Compound & Symmetry & Case & Functional & Result \\
\hline
olivine-type Mg2Se4Si & - & start: r²SCAN & GW (G₀W₀@r2SCAN) & theoretical band-gap energy 3.9 eV \\
Co2Mn2NiRhSn2 & R3m, #160 & - & r²SCAN & maximum on-site magnetic moment 3.73 μ_B; magnetization 1.14 T; magnitude of the spin polarisation of the Fermi-level density of states 71 %; energy gain of the FM state over the most stable alternative spin configuration 136 meV per magnetic atom \\
Ac2AlP3 & Pnma, #62 & - & r²SCAN & crystallographic density D_x 6.16 g/cc; E_hull (compound itself excluded from the hull) 11 meV per atom; cohesive energy E_c 4.87 eV atom⁻¹ \\
N2RbV & I-42d, #122 & - & r2SCAN+rVV10 & formation energy per atom -1.0 eV atom⁻¹ \\